First-principles data

- CdGa2S2Se2 (C2): r2SCAN+rVV10 effective electron mass at 14° to the c direction 0.19 m_e, electron effective mass at 14° from the normal to the bc plane 0.20 m_e, effective electron mass in the b direction 0.26 m_e
- C16H12Ag2N8 (P-1): r2SCAN+rVV10 electron effective mass along a direction 7° from [1−10] 4.6 m_e, electron effective mass along a direction 18° from [110] 9.2 m_e, effective electron mass at 10° to the c direction 26 m_e
- AtOU (P4/nmm): r2SCAN+rVV10 me* (∥ ab) 0.90 m_e, effective electron mass in the c direction 2.9 m_e
- AlCdCsF6 (Imma): r²SCAN effective electron mass in the b direction 0.56 m_e, me*[100] 0.64 m_e, effective electron mass in the c direction 0.65 m_e
- Bi2O6RhSc (P21/c): r²SCAN effective electron mass in the b direction 0.68 m_e, effective electron mass at 5° to the c direction 0.71 m_e, electron effective mass at 5° from the normal to the bc plane 1.9 m_e
- Br4SrTl2 (C2/m): r2SCAN+rVV10 electron effective mass in a direction tilted 6 degrees from the a axis 0.40 m_e, effective electron mass in the b direction 0.75 m_e, electron effective mass at 6° from c* 3.5 m_e
- O6P2Sr (P21/c): r²SCAN me*[100] 0.52 m_e, effective electron mass in the b direction 0.53 m_e, out-of-plane (⊥ ab) electron effective mass m* 0.55 m_e
- F6GaIn (P-31c): r²SCAN me* (∥ ab) 0.52 m_e, effective electron mass in the c direction 0.47 m_e
- AgAuBr2 (C2/m): r2SCAN+rVV10 electron effective mass along a direction 18° from [10−1] 0.33 m_e, effective electron mass in the b direction 0.36 m_e, electron effective mass along a direction 32° from [101] 2.3 m_e
- BeLiO4P (R3): r²SCAN me* (∥ ab) 0.60 m_e, effective electron mass in the c direction 0.58 m_e
- AcDy2Na3Te6 (C2/m): r2SCAN+rVV10 effective electron mass in the b direction 0.41 m_e, electron effective mass at 4° from the normal to the bc plane 0.44 m_e, effective electron mass at 4° to the c direction 0.60 m_e
- C13H18N2O7 (P1): r2SCAN+rVV10 electron effective mass in a direction tilted 2 degrees from the a axis 22 m_e
- Dy2K3O6Pr (C2/m): r²SCAN electron effective mass along a direction 3° from [101] 0.67 m_e, effective electron mass in the b direction 0.73 m_e, electron effective mass along a direction 7° from [10−1] 0.79 m_e
- Ba6Cl6F12Mn2Zn (P-3): r2SCAN+U me* (∥ ab) 1.1 m_e, effective electron mass in the c direction 0.91 m_e
- LiO2PbRb (C2/m): r2SCAN+rVV10 effective electron mass in the b direction 0.83 m_e, effective electron mass at 9° to the c direction 0.84 m_e, electron effective mass at 9° from the normal to the bc plane 2.7 m_e
- LuTiO3 (Pnma): r2SCAN+U effective electron mass in the c direction 2.0 m_e, me*[100] 2.9 m_e, effective electron mass in the b direction 7.0 m_e